r²SCAN+rVV10 gives Ir$_2$P(100) [Fm-3m]/BaNbO$_3$(100) [Pm-3m] a work per unit area to separate the interface into two free surfaces of 4.49 J/m², a shortest nearest-neighbour distance across the interface of 2.18 Å and a CPD of 2.86 eV.
r²SCAN+rVV10 gives I41/amd Sn(100) on C2/m CuAl(001), fit 4 a work per unit area to separate the interface into two free surfaces of 1.75 J/m², a shortest nearest-neighbour distance across the interface of 2.56 Å and a CPD of -0.447 eV.
r²SCAN+rVV10 predicts that Ba$_4$As$_2$O(001) [I4/mmm]/NaN$_3$(01-12) [R-3m] has a work per unit area to separate the interface into two free surfaces of 0.358 J/m², a shortest nearest-neighbour distance across the interface of 3.03 Å and an interface dipole potential of 0.266 eV.
r²SCAN+rVV10 predicts that Bi$_2$GeO$_5$(100) [Cmc2$_1$]/Ge$_2$ON$_2$(110) [Cmc2$_1$] has a work per unit area to separate the interface into two free surfaces of 2.00 J/m², a shortest nearest-neighbour distance across the interface of 1.79 Å and an interface dipole potential of -1.88 eV.
r²SCAN+rVV10 predicts that YH$_2$(111) [Fm-3m]/YCu$_5$(10-10) [P6/mmm] has a work per unit area to separate the interface into two free surfaces of 1.74 J/m², a shortest nearest-neighbour distance across the interface of 1.74 Å and a CPD of -1.43 eV.
r²SCAN+rVV10 predicts that AuI(001) [P4$_2$/ncm]/BaSnO$_3$(110) [Pm-3m], lattice match 3 has a work per unit area to separate the interface into two free surfaces of 0.302 J/m², a shortest nearest-neighbour distance across the interface of 2.87 Å and an interface dipole potential of -0.190 eV.
r²SCAN+rVV10 predicts that NbAu$_2$(10-10) [P6/mmm]/Ru(0001) [P6$_3$/mmc] has a work per unit area to separate the interface into two free surfaces of 5.12 J/m², a shortest nearest-neighbour distance across the interface of 2.60 Å and a CPD of -1.04 eV.
r²SCAN+rVV10 predicts that Sr$_2$GeSe$_4$(100) [Ama2]/GaN(110) [F-43m] has a work per unit area to separate the interface into two free surfaces of 0.772 J/m², a shortest nearest-neighbour distance across the interface of 2.45 Å and an interface dipole potential of -0.915 eV.
r²SCAN+rVV10 predicts that Zr(0001) [P6$_3$/mmc]/YB$_2$(10-11) [P6/mmm] has a work per unit area to separate the interface into two free surfaces of 3.12 J/m², a shortest nearest-neighbour distance across the interface of 2.45 Å and a CPD of 1.10 eV.
r²SCAN+rVV10 predicts that Cmcm ScGe(001) on P3121 Te(10-10) (remark: this method failed a lab check: work of separation) has a work per unit area to separate the interface into two free surfaces of 1.33 J/m².
r²SCAN+rVV10 predicts that TaN(100) [Fm-3m]/Zr$_2$N$_2$S(0001) [P6$_3$/mmc] (remark: this method failed a lab check: work of separation) has a work per unit area to separate the interface into two free surfaces of 2.36 J/m².
r²SCAN+rVV10 predicts that Fm-3m Pd(110) on Im-3m W(110) has a work per unit area to separate the interface into two free surfaces of 5.18 J/m², a shortest nearest-neighbour distance across the interface of 2.55 Å and a CPD of -0.0747 eV.
r²SCAN+rVV10 predicts that P212121 As2O5(100) on R-3m NaTmS2(10-14) has a work per unit area to separate the interface into two free surfaces of 1.07 J/m², a shortest nearest-neighbour distance across the interface of 1.74 Å and an interface dipole potential of 1.18 eV.
r²SCAN+rVV10 predicts that ZrNi$_3$(10-10) [P6$_3$/mmc]/TaN(100) [Fm-3m] has a work per unit area to separate the interface into two free surfaces of 3.23 J/m², a shortest nearest-neighbour distance across the interface of 1.97 Å and a CPD of 1.73 eV.
r²SCAN+rVV10 predicts that BN(110) [F-43m]/BiO$_2$(100) [C2/c] has a work per unit area to separate the interface into two free surfaces of 0.265 J/m², a shortest nearest-neighbour distance across the interface of 2.98 Å and an interface dipole potential of 0.0373 eV.
r²SCAN+rVV10 gives Ir(110) [Fm-3m]/BaPd(010) [Cmcm] a work per unit area to separate the interface into two free surfaces of 2.44 J/m², a shortest nearest-neighbour distance across the interface of 2.63 Å and a CPD of 2.96 eV.
r²SCAN+rVV10 gives Nb(100) [Im-3m]/YbHg(100) [Pm-3m] a work per unit area to separate the interface into two free surfaces of 2.63 J/m², a shortest nearest-neighbour distance across the interface of 2.78 Å and a CPD of -0.388 eV.
r²SCAN+rVV10 gives Pt(100) [Fm-3m]/Pd$_3$Te$_2$(010) [Cmcm] a work per unit area to separate the interface into two free surfaces of 3.06 J/m², a shortest nearest-neighbour distance across the interface of 2.56 Å and a CPD of 1.06 eV.
r²SCAN+rVV10 gives C(0001) [P6$_3$/mmc]/ZrSiSe(001) [P4/nmm] a work per unit area to separate the interface into two free surfaces of 0.335 J/m², a shortest nearest-neighbour distance across the interface of 3.52 Å and a CPD of -0.597 eV.
r²SCAN+rVV10 predicts that GeSb$_2$Te$_4$(0001) [R-3m]/ZrO$_2$(101) [P4$_2$/nmc] has a work per unit area to separate the interface into two free surfaces of 0.328 J/m², a shortest nearest-neighbour distance across the interface of 3.22 Å and an interface dipole potential of -0.196 eV.
r²SCAN+rVV10 predicts that NbSe$_3$ (2L) (remark: this method failed a lab check: work of separation) has an energy per unit area required to separate the layers of 0.428 J/m².
r²SCAN+rVV10 gives SiTe$_2$(10-10) [P-3m1]/AlN(10-10) [P6$_3$mc] (remark: this method failed a lab check: work of separation) a work per unit area to separate the interface into two free surfaces of 0.880 J/m².
r²SCAN+rVV10 gives LiOH(001) [P4/nmm]/Si(100) [Fd-3m] a work per unit area to separate the interface into two free surfaces of 0.203 J/m², a shortest nearest-neighbour distance across the interface of 2.48 Å and an interface dipole potential of -0.780 eV.
r²SCAN+rVV10 predicts that Pnma NiGe(001) on P63/mmc Mg(0001) has a work per unit area to separate the interface into two free surfaces of 2.17 J/m², a shortest nearest-neighbour distance across the interface of 2.63 Å and a CPD of 0.854 eV.
r²SCAN+rVV10 predicts that Sn(101) [I4$_1$/amd]/Sc$_2$Si$_2$O$_7$(110) [C2/m] (remark: this method failed a lab check: work of separation) has a work per unit area to separate the interface into two free surfaces of 0.408 J/m².
r²SCAN+rVV10 gives P63/mmc La(0001) on P63/mmc Ti3Al(0001) a work per unit area to separate the interface into two free surfaces of 2.61 J/m², a shortest nearest-neighbour distance across the interface of 2.91 Å and a CPD of -0.996 eV.
r²SCAN+rVV10 predicts that Al(111) [Fm-3m]/ScPd$_3$(111) [Pm-3m] has a work per unit area to separate the interface into two free surfaces of 3.88 J/m², a shortest nearest-neighbour distance across the interface of 2.53 Å and a CPD of -0.419 eV.
r²SCAN+rVV10 predicts that Tb(10-10) [P6$_3$/mmc]/Ba$_3$In$_2$O$_6$(001) [I4/mmm] (remark: this method failed a lab check: work of separation) has a work per unit area to separate the interface into two free surfaces of 1.78 J/m².
r²SCAN+rVV10 gives Hf$_2$N$_2$S(0001) [P-3m1]/YVO$_4$(100) [I4$_1$/amd] a work per unit area to separate the interface into two free surfaces of 1.14 J/m², a shortest nearest-neighbour distance across the interface of 2.09 Å and an interface dipole potential of 0.501 eV.
r²SCAN+rVV10 gives P63/mmc MoTe2(0001) on Pnma ThS2(100) a work per unit area to separate the interface into two free surfaces of 0.253 J/m², a shortest nearest-neighbour distance across the interface of 3.43 Å and an interface dipole potential of -0.375 eV.
r²SCAN+rVV10 gives TaS$_3$(10-2) [P2$_1$/m]/PdSb$_2$(100) [Pa-3] a work per unit area to separate the interface into two free surfaces of 0.355 J/m², a shortest nearest-neighbour distance across the interface of 2.50 Å and a CPD of 0.102 eV.
r²SCAN+rVV10 gives Fm-3m Ag(110) on I23 Bi12GeO20(110) (remark: this method failed a lab check: work of separation) a work per unit area to separate the interface into two free surfaces of 0.772 J/m².